DFT results

formula	symmetry	method	total magnetic moment per atom [μB per atom]
SrAuNi4	P-6m2	LDA	0.24